Simulation summary

Q: What does r2SCAN+rVV10 give for Rb<sub>4</sub>GeSiS<sub>6</sub> (Cm, #8)?
A: The formation energy is -1.22 eV atom⁻¹.

Task: estimate the r2SCAN+U result for AgV6O15 (Cm).
Answer: net spin moment 0.05 μB per atom

Q: What does r2SCAN+rVV10 give for RbFeNbTe<sub>3</sub> (P2<sub>1</sub>/m, #11)?
A: The Rb-site V<sub>zz</sub> is -3.81 ×10²¹ V/m², the rubidium electric field gradient (EFG) asymmetry parameter is 0.01, the absolute value of the nuclear quadrupole coupling constant of rubidium is 12.3 MHz, the highest ν<sub>NQR</sub>(Rb) is 6.15 MHz, the Fe-site V<sub>zz</sub> is -1.51 ×10²¹ V/m² and the iron electric field gradient (EFG) asymmetry parameter is 0.47.

Q: What does r2SCAN+rVV10 shifted to the HSE06 gap give for Na<sub>2</sub>BiInBr<sub>6</sub> (R3, #146)?
A: The ordinary index n<sub>o</sub> at 589 nm (E ⊥ c) is 2.24 and the real part of the refractive index for E ∥ c at 589 nm is 2.25.

Q: What does r²SCAN give for Y<sub>5</sub>Ni<sub>2</sub>Ga (I4/mcm, #140)?
A: The m(Ga) is 0.04 μ_B.

Task: estimate the r2SCAN+rVV10 result for C<sub>14</sub>H<sub>10</sub>BrNO<sub>2</sub> (P-1, #2).
Answer: N-site V<sub>zz</sub> -8.45 ×10²¹ V/m², nitrogen electric field gradient (EFG) asymmetry parameter 0.10, absolute value of the nuclear quadrupole coupling constant of nitrogen 4.18 MHz, highest ν<sub>NQR</sub>(N) 3.23 MHz, Br-site V<sub>zz</sub> 76.9 ×10²¹ V/m² and bromine electric field gradient (EFG) asymmetry parameter 0.08

Q: What does r2SCAN+rVV10 give for FrGdSe<sub>4</sub> (P4/nbm, #125)?
A: The average spin moment per Gd atom including induced moments is 7 μ_B.

Task: estimate the r2SCAN+rVV10 result for C<sub>10</sub>H<sub>4</sub>N<sub>2</sub>S<sub>4</sub> (P2<sub>1</sub>/c, #14).
Answer: stiffness matrix element C<sub>44</sub> 9.0 GPa, stiffness matrix element C<sub>55</sub> 3.6 GPa, stiffness matrix element C<sub>66</sub> 7.3 GPa, stiffness matrix element C<sub>15</sub> 0.5 GPa, stiffness matrix element C<sub>25</sub> 0.3 GPa and stiffness matrix element C<sub>35</sub> -0.6 GPa